Calculations on tetragonal scandium vanadium oxide ScV6O8 (#121) (element: Li) with DFT-r2SCAN yield a calculated band gap once filled with Li of 0.99 eV.